DFT results

* half-Heusler ZrNiSn in F-43m: r2SCAN (remark: another defect is cheaper) energy of the cheapest swap of two unlike atoms 5.26 eV
* Pd₁₂Mn₃Nb in No. 123: r2SCAN (remark: the magnetic order is undecided) net moment 0.89 μB/atom
* CdMg₂Te₃ in No. 9: r2SCAN volume 34.2 Å³/atom
* Y₂SiO₇C in No. 2: an optimally tuned hybrid (PBE-based) tuned share of exact exchange at short range 33.8 %, spread of the Wannier function that it's tuned on 1.48 Å²